| Compound | Space group | Case | Theory | Density of states N(E) averaged over approximately EF ± 0.2 eV [states/eV per atom] |
|---|---|---|---|---|
| Ta3Se4S2 | - | sheet | PW91 | 0.498 |
| Mo3ZnN | Pm-3m | - | r2SCAN | 0.636 |